Calculated properties

optB88-vdW//rev-vdW-DF2 run on adsorbed CH2C(C)CCHCHC(C)CCHO on Ru(0001) (remark: the same calculation in rev-vdW-DF2 missed its lab check) finished: E_form (ref. CH4(g), H2O(g), H2(g)) = 10.88 eV
optB88-vdW//rev-vdW-DF2 run on CHCHCHC adsorbed on Ni/Si-terminated NiSi(010) (axes b < a < c) (remark: the same calculation in rev-vdW-DF2 missed its lab check; the surface itself rearranges) finished: formation energy (reference species: CH4(g), H2(g)) = 3.80 eV
rev-vdW-DF2 run on CH2N(CH2)CHC adsorbed on Ni-terminated δ-Ni2Si(100) (axes b < a < c) (remark: this method missed its lab check) finished: E_form (ref. CH4(g), NH3(g), H2(g)) = 5.51 eV
DD-PBE0 run on interstitial F in amorphous In-Ga-Zn oxide (In:Ga:Zn = 5:1:6), at a site where it rests at charge -1 as a fluoride ion, with F bonded to Ga at 1.98 Å, Zn at 2.10 Å, In at 2.60 Å, Fermi level at the conduction band minimum, against ½F2 (remark: a learned potential made the glass; not checked against measurements; one site in one model) finished: charged-state formation energy (q = -1) = -3.18 eV
RPBE//rev-vdW-DF2 run on BH2 on Mo(110) with 10.7 preadsorbed O atoms per nm², cell cross-section 1.12 nm^2 (remark: the same calculation in rev-vdW-DF2 missed its lab check on clean surfaces; the layer rearranges into a higher form than its reference, and a lower one may exist; the layer has a lower arrangement that the search missed) finished: formation energy (reference species: BH3(g), H2(g)) = -1.43 eV, ΔE_ads relative to the clean surface (positive = weaker adsorption) = 0.62 eV
optB88-vdW//rev-vdW-DF2 run on cyclo[CH(SiI)CHCHCHCH]* on Si-terminated RhSi(011) (MnP structure, b < a < c) (remark: the same calculation in rev-vdW-DF2 missed its lab check) finished: formation energy referenced to gas-phase HI, SiH4, CH4 and H2 = 2.78 eV
RPBE//rev-vdW-DF2 run on adsorbed CHCHCHCHCHCH on Cu(111) (remark: the same calculation in rev-vdW-DF2 missed its lab check) finished: formation energy (reference species: CH4(g), H2(g)) = 10.00 eV
optB88-vdW//rev-vdW-DF2 run on adsorbed SiClN(C(CH3)(NCH(CH3)2))(CH(CH3)2) on CoSi(100) (Co/Si termination) (remark: the same calculation in rev-vdW-DF2 missed its lab check) finished: E_form relative to CH4, NH3, SiH4, HCl and H2 gases = 3.41 eV